{"formula": "In3AlN4", "sg": "Cm", "xc": "r2SCAN, of the electrons alone, at long wavelengths", "optical birefringence": 0.054, "refractive index": 2.599}